DFT results

CoZrSbO6 [P42nm], 121Sb Mössbauer spectrum by r²SCAN => Sb Mössbauer isomer shift with respect to InSb 8.08 mm/s, quadrupolar coupling constant at the Sb nucleus -1.90 mm/s, main component V<sub>zz</sub> of the EFG tensor at Sb 4.33 ×10²¹ V/m², EFG asymmetry (Sb) 0.34